DFT results

Calculations on a (001) slab of triclinic ordered Hf0.875Zr0.125O2 [P-1] (terminated by 2 O, with 2 Hf, 2 O, 2 O and HfZr beneath, from the bulk band edges) with HSE06 hybrid DFT yield an ionization energy of 7.60 eV.

Calculations on a (111) slab of cubic RbY3F10 [Fm-3m] (terminated by 3 F, with 3 F and RbY3 beneath, from the bulk band edges) with r2SCAN meta-GGA yield an ionization energy of 8.81 eV.

With r2SCAN with HSE06 band edges, we obtain for Dy at the Li position in hexagonal LiMg4Os2H13 [P63/mmc] (remark: further charges may be stable; 4f levels left out) an ε(+1/+2) − E_v of 3.67 eV, an E_c − ε(+1/+2) of 0.92 eV, an ε(-1/+1) − E_v of 3.87 eV and an E_c − ε(-1/+1) of 0.72 eV.

With r2SCAN meta-GGA, we obtain for a (110) slab of tetragonal Cr5Ge3 [I4/mcm] (terminated by half a plane of Ge, with Cr2Ge beneath) a work function of 4.79 eV.

Calculations on a Be–Ge defect pair (Be_{Si}–Ge_{Si}) in 4H-SiC [P63mc] with r2SCAN meta-GGA (remark: Be_Si–Ge_Si(+1) may not be converged; at or just beyond a band edge in HSE06) yield an ε(0/+1) − E_v of -0.14 eV.

Calculations on a random solid solution of Ta0.75Nb0.25ON [P21/c] with HSE06 hybrid DFT yield a theoretical band gap in the presence of spin-orbit coupling of 2.97 eV, a theoretical minimum vertical gap between the valence and conduction bands of 3.20 eV and a theoretical bandgap bowing coefficient b of 0.38 eV.

Calculations on a random solid solution of BaMo0.75Sn0.25O3 [P4/mmm] with r2SCAN+U yield an average Mo–O nearest-neighbor distance of 2.05 Å and an average Sn–O nearest-neighbor distance of 2.06 Å.

With r2SCAN meta-GGA, we obtain for YAl3C3 [P63/mmc] a mean atomic volume of 12.5 Å³ per atom.

Calculations on a (230) slab of wurtz-stannite Cu2ZnSiS4 (terminated by half a plane of Cu2ZnSiS4, with Cu2ZnSiS4 beneath, from the bulk band edges) with HSE06 hybrid DFT yield an ionization energy of 5.81 eV.

Calculations on a H–H defect pair (H_{i}–H_{i}) in sinoite (Si2N2O) with HSE06 hybrid DFT (remark: the host may rearrange around H_i–H_i(-2); shallow levels aren't counted) yield a lowest stable q of -2 e.

Calculations on a (100) slab of tetragonal Sr2CuFeO3S [P4/nmm] (Sr2CuFeO3S-terminated, with Sr2CuFeO3S beneath, from the bulk band edges) with r2SCAN meta-GGA yield an ionization energy of 3.46 eV.

With r2SCAN meta-GGA, we obtain for the (0001) surface of TbZnSn [P63/mmc] (ending in Tb over Zn) a work function of 3.10 eV.

Calculations on a (201) slab of monoclinic MgV6O15 [Cm] (MgO-terminated, with O beneath and, on the other side, O-terminated, with V beneath) with r2SCAN meta-GGA yield an averaged surface energy E_surf of 0.37 J/m2 and an isotropic part of the mean tensile surface stress of 0.3 N/m.

Calculations on a (001) slab of monoclinic Ti3WB4 [Pm] (Ti-terminated, with B, B and W beneath) with r2SCAN meta-GGA yield a work function of 2.52 eV.

With r2SCAN+rVV10, we obtain for tetragonal LaMnC [P4/nmm] a formation energy per atom of -0.19 eV atom⁻¹.

With r2SCAN meta-GGA, we obtain for a (100) slab of orthorhombic Y6Ag5Au [Cmmm] (Y6Ag5Au-terminated, with Y6Ag5Au beneath) a mean in-plane tensile surface stress of 1.0 N/m.